## ordered In0.5Al0.5N (space group #26)
r2SCAN shifted to the HSE06 gap results
refractive index extrapolated to infinite wavelength: 2.26
electronic dielectric constant: 5.09
n at 589 nm: 2.37
static electronic birefringence: 0.059
birefringence Δn at 589 nm: 0.051
optical absorption edge at 1 μm⁻¹ (direct transitions only): 2.58 eV

## Ca2FeN2 (space group C2/m)
r2SCAN meta-GGA results
shear modulus: 45.2 GPa
elastic modulus (E): 114 GPa
Poisson ratio (ν): 0.26
density: 3.49 g/cc
incompressibility K: 77.1 GPa
elastic anisotropy (universal index): 0.74

## Cd3(TeO3)2Cl2 (space group C2/m)
r2SCAN+rVV10 shifted to the HSE06 gap results
optical absorption edge at 1 μm⁻¹ (direct transitions only): 4.19 eV
theoretical E_onset − E_g: 0.20 eV
optical absorption edge at 10 μm⁻¹ (direct transitions only): 5.00 eV
coefficient of direct absorption for 589 nm light: 0.00 per μm
ideal solar conversion efficiency of a 0.5 micron thick PV cell without phonon-assisted absorption: 0.0 %

## AgInGeS4 (space group #82)
r2SCAN+rVV10 results
E(VB) − E(VB−1): 0.00 eV